| formula | symmetry | case | theory | remark | result | experiment |
|---|---|---|---|---|---|---|
| YNiCu | Pmma | -1% biaxial strain in the (100) plane | PBEsol+DMFT | - | long-time d-shell moment in the paramagnet (maximum over sites) 0.063 μB; largest instantaneous d-shell magnetic moment 0.986 μB; quasiparticle mass enhancement factor m*/m_b 1.137 | - |
| ScTiHf2Pd12 | I4/mmm | uniaxial strain ∥ [100]: -0.5% | SOGGA | - | density of states within about 0.4 eV of the Fermi energy 0.193 states/eV per atom; ΔE vs. the undeformed cell 0.323 meV/atom; uniaxial stress (tension positive) -1.398 GPa | - |
| PtHgF6 | R-3 | uniaxial strain ∥ [0001]: -1.6% | HSE06 | - | unit-cell edge length a 5.347 Å; lattice constant c 14.61 Å; density 7.018 g/cm3; mean nearest-neighbour distance 1.986 Å; smallest first-neighbour distance of fluorine 1.939 Å; maximum first-shell bond length around fluorine 1.939 Å | unstrained PtHgF6 (LiSbF6 type, R-3): a = 5.132 Å, density = 7.55 g/cm³ (powder) |
| SrPO3 | I4/mmm | - | PBEsol | - | theoretical bandgap 1.14 eV | - |
| ScRhSnAl4 | P4/mmm | keeping the ScRhGaAl4 lattice | r2SCAN | - | B_0 136 GPa | - |
| MnRh3Al2 | P4/mmm | - | PBEsol | not the ground state; without LO-TO splitting | highest Γ-point phonon frequency 381 cm⁻¹ | - |
| C2F3N | Cmc21 | at 3 GPa | rVV10 | - | atomic volume 11.9 Å^3/atom | - |
| Mo3C2 | Cmcm | - | LDA | doubtful: it includes the strain energy of another functional's geometry | enthalpy of formation -0.13 eV/atom | Mo3C2 (phase not stated): formation enthalpy = -64 kJ/mol |
| RhCo2Cu2Al5 | C2/m | - | PBEsol | - | atomic volume 13.3 Å^3/atom | - |
| ordered Ni4Zn2.5Hg0.5Ge | Cmmm | +2.4% biaxial strain parallel to (001) | SevenNet-0 (machine-learned potential) | - | ΔE vs. the undeformed cell 5.944 meV/atom; mean biaxial stress (tension positive) 3.247 GPa | - |
| PdO2F2 | P-1 | - | LDA | doubtful: it relaxed to a cell whose proportions differ from the given one's by over 8% | effective mass of electrons 1.58 m₀ | - |
| Sc5IrIn4 | P4/mmm | +0.5% biaxial strain parallel to (001) | r2SCAN | - | strain along the (001) plane normal -0.676 % | - |
| MnCd2 | P4/mmm | on the lattice of MnAl2 | PBEsol | doubtful | Fermi velocity averaged over the Fermi surface 3.571 10⁵ m/s | - |
| Ba2Mo2CO5 | P4/mmm | - | HSE06 | - | atomic volume 13.2 Å^3/atom | - |
| ZrMnPt2 | P4/mmm | - | PET-OMat-S (machine-learned potential) | - | lowest optical phonon frequency at Γ (imaginary shown as negative) 90.37 cm⁻¹ | - |
| CaLi | Pm-3m | - | PBEsol | - | atomic volume 30.6 Å^3/atom | - |
| Zr6FeCd5 | Immm | - | PET-OMat-S (machine-learned potential) | - | atomic volume 21.0 Å^3/atom | - |
| Ir7Ga | Fm-3m | - | PBEsol | - | B_0 350 GPa | - |
| MnC18N5H16O4 | P-1 | [001] axis strained by +4.5%, remaining dimensions unchanged | r²SCAN+rVV10 | - | lowest optical phonon frequency at Γ (imaginary shown as negative) 39.04 cm⁻¹ | - |
| Al3Sb2As | Cmcm | uniaxial strain ∥ [001]: +2.4% | PBEsol | - | atomic volume 21.6 Å^3/atom | - |
| alpha-tetrathiafulvalene (C6H4S4) | P21/c | - | PET-MAD-S 1.6+D3(BJ) (machine-learned potential) | without LO-TO splitting | highest Γ-point phonon frequency 3221 cm⁻¹ | - |
| CoPd2Pt4 | R3m | - | EAM (force field) | - | VRH shear modulus G 66.94 GPa; Young's modulus E in the Hill approximation 184.8 GPa; elastic stiffness coefficient c11 372.5 GPa; elastic stiffness coefficient c12 220.0 GPa; elastic stiffness coefficient c13 198.5 GPa; elastic stiffness coefficient c33 346.8 GPa | - |
| Co5Ni2Ge4 | P3m1 | - | r2SCAN | - | net spin moment 0.56 μ_B/atom | - |
| La2SnCl2 | R-3m | - | HSE06+D3 | - | theoretical bandgap 0.46 eV | - |